Computed values

formula, symmetry, theory, result
CaCrGe2O6, P21/c, r2SCAN+U, mean Bader basin volume V_Bader of Ca 12.1 Å3; mean Bader basin volume V_Bader of Cr 10.2 Å3; mean Bader basin volume V_Bader of Ge 7.5 Å3; mean Bader basin volume V_Bader of O 13.9 Å3
Mg5In2Sn2, C2/m, r2SCAN, mean Bader basin volume V_Bader of Mg 8.9 Å3; mean Bader basin volume V_Bader of In 36.6 Å3; mean Bader basin volume V_Bader of Sn 49.5 Å3
Rh2PdIn3, P4/mmm, r2SCAN, mean Bader basin volume V_Bader of Rh 18.1 Å3; mean Bader basin volume V_Bader of Pd 18.3 Å3; mean Bader basin volume V_Bader of In 15.4 Å3
HfZr2Se4, C2/m, r2SCAN, mean Bader basin volume V_Bader of Hf 14.1 Å3; mean Bader basin volume V_Bader of Zr 15.3 Å3; mean Bader basin volume V_Bader of Se 28.3 Å3
antiperovskite Tb3AlC, -, r2SCAN, mean Bader basin volume V_Bader of Tb 19.5 Å3; mean Bader basin volume V_Bader of Al 41.9 Å3; mean Bader basin volume V_Bader of C 17.6 Å3
CaCo2P2, I4/mmm, r2SCAN, mean Bader basin volume V_Bader of Ca 12.0 Å3; mean Bader basin volume V_Bader of Co 11.7 Å3; mean Bader basin volume V_Bader of P 17.4 Å3
layered perovskite K2MgF4, -, r2SCAN, mean Bader basin volume V_Bader of K 18.7 Å3; mean Bader basin volume V_Bader of Mg 4.4 Å3; mean Bader basin volume V_Bader of F 15.2 Å3
AlTa4S8, P63/mmc, r2SCAN, mean Bader basin volume V_Bader of Al 4.7 Å3; mean Bader basin volume V_Bader of Ta 13.2 Å3; mean Bader basin volume V_Bader of S 21.9 Å3